First-principles data

Q: What does HSE06 on r2SCAN geometries give for an H atom (of a hydroxyl; nearest O at 0.974 and 2.27 Å; its O has In at 2.23 Å (which has 5 O), In at 2.28 Å (6 O), In at 2.52 Å (6 O)) at interstitial H (charge +1; as a hydroxyl; nearest metals In at 2.4 Å, In at 2.6 Å, Ga at 2.9 Å, In at 3.0 Å and Ga at 3.1 Å) in amorphous InGaZnO$_4$ (a-InGaZnO$_4$) (remark: such values missed their lab check, which had only other elements; a learned potential made the glass)?
A: The ²H QCC (C_Q) is 0.279 MHz and the η$_Q$ is 0.08.